{"formula": "Ba3Sr2Ag3", "sg": "Cmcm", "xc": "r²SCAN", "average Bader volume per Ba atom [Å³]": 39.5, "average Bader volume per Sr atom [Å³]": 28.0, "average Bader volume per Ag atom [Å³]": 48.7}
{"formula": "Ag4Bi2O5", "sg": "Pnna", "xc": "r²SCAN", "average Bader volume per Ag atom [Å³]": 18.9, "average Bader volume per Bi atom [Å³]": 21.4, "average Bader volume per O atom [Å³]": 12.7}
{"formula": "ordered K0.5Na0.5I", "sg": "R-3m", "xc": "r2SCAN+rVV10", "average Bader volume per K atom [Å³]": 22.3, "average Bader volume per Na atom [Å³]": 10.5, "average Bader volume per I atom [Å³]": 58.8}
{"formula": "Ca8CuAg2", "sg": "Cm", "xc": "r²SCAN", "average Bader volume per Ca atom [Å³]": 23.5, "average Bader volume per Cu atom [Å³]": 57.5, "average Bader volume per Ag atom [Å³]": 62.1}